Calculated properties

cubic BP, +3% biaxial strain in the (001) plane; SCAN; lowest optical phonon frequency at Γ (imaginary shown as negative) 791.1 cm-1
MgPb2TeO6 (Fm-3m), +1.5% biaxial strain in the (001) plane; PET-OMAD-S (machine-learned potential); lowest optical phonon frequency at Γ (imaginary shown as negative) -147.8 cm-1
GeSi3 (R3m), at 4 GPa; DFT (PBE); lowest optical phonon frequency at Γ (imaginary shown as negative) 87.76 cm-1
MnFe3 (P4/mmm); DFT (PBEsol); lowest optical phonon frequency at Γ (imaginary shown as negative) 210.3 cm-1
Ti3CN2 (P-3m1); GFN1-xTB (tight binding); lowest optical phonon frequency at Γ (imaginary shown as negative) 121.3 cm-1
Co3Fe (Pm-3m); DFT (PBEsol); lowest optical phonon frequency at Γ (imaginary shown as negative) 202.5 cm-1
SnSi3O8 (C2); DFT (PBE); lowest optical phonon frequency at Γ (imaginary shown as negative) 69.00 cm-1
MgZnAsF (P-6m2); PET-MAD-S 1.6+D3(BJ) (machine-learned potential); lowest optical phonon frequency at Γ (imaginary shown as negative) -117.9 cm-1
rock-salt ZrN, +2% biaxial strain in the (001) plane; DFT (PBE); lowest optical phonon frequency at Γ (imaginary shown as negative) 423.5 cm-1
Ta2W2Mo3 (C2/m); EAM (force field); lowest optical phonon frequency at Γ (imaginary shown as negative) 80.39 cm-1
wurtzite InAs; GFN1-xTB (tight binding); lowest optical phonon frequency at Γ (imaginary shown as negative) 15.31 cm-1
CaSO4 (F-43m), +1% uniaxial strain along [001], other dimensions held; DFT (PBE) (remark: doubtful: differences from other cells or methods may come from unequal k-meshes, smearings or other settings); lowest optical phonon frequency at Γ (imaginary shown as negative) 41.03 cm-1